CaCdO2 (Pnma) was studied in LDA (remark: doubtful: the cell is unstable against strain in DFT), where its shear modulus (VRH average) equals 54.00 GPa, its VRH-averaged elastic modulus E equals 142.5 GPa, its VRH Poisson's ratio equals 0.320, its longitudinal wave speed cL in a polycrystal equals 5.861 km/s, its transverse wave speed cT in a polycrystalline solid equals 3.018 km/s and its Debye temperature from elastic constants equals 428.8 K.

Ta2NbGeSi5 (C2) was studied in PET-OMat-S (machine-learned potential), where its shear modulus (VRH average) equals 122.1 GPa, its VRH-averaged elastic modulus E equals 296.5 GPa, its VRH Poisson's ratio equals 0.214, its longitudinal wave speed cL in a polycrystal equals 6.392 km/s, its transverse wave speed cT in a polycrystalline solid equals 3.857 km/s and its Debye temperature from elastic constants equals 514.7 K.

Within PET-OMat-S (machine-learned potential), In5NAs4 (Imm2) is found to have a shear modulus (VRH average) of 26.29 GPa, a VRH-averaged elastic modulus E of 67.85 GPa, a VRH Poisson's ratio of 0.291, an empirically estimated Vickers hardness of 3.969 GPa, a longitudinal wave speed cL in a polycrystal of 3.990 km/s and a transverse wave speed cT in a polycrystalline solid of 2.168 km/s.

Ti4CuGa (I422) was studied in PET-OMat-S (machine-learned potential), where its shear modulus (VRH average) equals 27.63 GPa, its VRH-averaged elastic modulus E equals 76.32 GPa, its elastic tensor component C11 equals 141.7 GPa, its elastic tensor component C12 equals 72.31 GPa, its elastic tensor component C13 equals 100.2 GPa and its elastic tensor component C33 equals 143.0 GPa.

Zr2PdN (R-3m) was studied in PET-OMat-S (machine-learned potential), where its shear modulus (VRH average) equals 47.11 GPa, its VRH-averaged elastic modulus E equals 128.2 GPa, its elastic tensor component C11 equals 237.7 GPa, its elastic tensor component C12 equals 91.86 GPa, its elastic tensor component C13 equals 115.5 GPa and its elastic tensor component C33 equals 260.4 GPa.

Within PET-MAD-S 1.6 (machine-learned potential), BaSI (Immm) is found to have a shear modulus (VRH average) of 8.30 GPa, a VRH-averaged elastic modulus E of 21.66 GPa, a VRH Poisson's ratio of 0.304, a longitudinal wave speed cL in a polycrystal of 2.684 km/s, a transverse wave speed cT in a polycrystalline solid of 1.424 km/s and a Debye temperature from elastic constants of 138.5 K.

Within PET-OMat-S (machine-learned potential), CsRb2KH4 (Cmmm) is found to have a shear modulus (VRH average) of 8.20 GPa, a VRH-averaged elastic modulus E of 19.83 GPa, a maximum zone-centre vibrational frequency of the computational cell of 700.2 cm^-1, a mixing enthalpy with respect to Cmmm Rb3KH4 and Cmmm Cs3KH4 of 0.599 meV atom⁻¹, a VRH Poisson's ratio of 0.208 and a longitudinal wave speed cL in a polycrystal of 2.931 km/s.

SbSe2S3F (P1) was studied in PET-MAD-S 1.6+D3(BJ) (machine-learned potential), where its shear modulus (VRH average) equals 8.67 GPa, its VRH-averaged elastic modulus E equals 21.50 GPa and its VRH Poisson's ratio equals 0.240.

Fe3PbSn2 (P6/mmm) was studied in MACE-MPA-0 (machine-learned potential) (remark: not the ground state), where its shear modulus (VRH average) equals 50.46 GPa, its VRH-averaged elastic modulus E equals 130.0 GPa, its elastic tensor component C11 equals 167.5 GPa, its elastic tensor component C12 equals 85.01 GPa, its elastic tensor component C13 equals 50.77 GPa and its elastic tensor component C33 equals 210.5 GPa.

CsO4I (F-43m) was studied in LDA, where its shear modulus (VRH average) equals 9.71 GPa, its VRH-averaged elastic modulus E equals 25.54 GPa, its elastic tensor component C11 equals 37.86 GPa, its elastic tensor component C12 equals 15.60 GPa and its elastic tensor component C44 equals 8.86 GPa.

Within PET-MAD-S 1.6 (machine-learned potential), CuGa3As2Se2 (P-4m2) is found to have a shear modulus (VRH average) of 34.02 GPa, a VRH-averaged elastic modulus E of 86.51 GPa, an elastic tensor component C11 of 115.7 GPa, an elastic tensor component C12 of 24.80 GPa, an elastic tensor component C13 of 48.29 GPa and an elastic tensor component C33 of 93.67 GPa.

CuAuCdGeTe4 (I-4) was studied in PET-OMAD-S (machine-learned potential), where its shear modulus (VRH average) equals 15.68 GPa, its VRH-averaged elastic modulus E equals 42.64 GPa, its elastic tensor component C11 equals 65.16 GPa, its elastic tensor component C12 equals 45.44 GPa, its elastic tensor component C13 equals 43.70 GPa and its elastic tensor component C33 equals 60.43 GPa.

Within rVV10, ZnC2N2S2 (C2/m) is found to have a shear modulus (VRH average) of 10.72 GPa, a VRH-averaged elastic modulus E of 28.05 GPa and a VRH Poisson's ratio of 0.309.

Within PET-OMAD-S (machine-learned potential), AuRhO2 (R-3m) is found to have a shear modulus (VRH average) of 45.12 GPa, a VRH-averaged elastic modulus E of 125.1 GPa, an elastic tensor component C11 of 221.3 GPa, an elastic tensor component C12 of 129.0 GPa, an elastic tensor component C13 of 163.1 GPa and an elastic tensor component C33 of 363.3 GPa.

Ga7P2As4Sb (R3m) was studied in PET-OMAD-S (machine-learned potential), where its shear modulus (VRH average) equals 35.91 GPa, its VRH-averaged elastic modulus E equals 90.85 GPa, its elastic tensor component C11 equals 118.0 GPa, its elastic tensor component C12 equals 40.92 GPa, its elastic tensor component C13 equals 32.98 GPa and its elastic tensor component C33 equals 130.3 GPa.

Within EAM (force field), FeCo3Pt2 (P2/m) is found to have a shear modulus (VRH average) of 49.57 GPa, a VRH-averaged elastic modulus E of 137.0 GPa, a VRH Poisson's ratio of 0.382, a longitudinal wave speed cL in a polycrystal of 4.278 km/s, a transverse wave speed cT in a polycrystalline solid of 1.868 km/s and a Debye temperature from elastic constants of 273.3 K.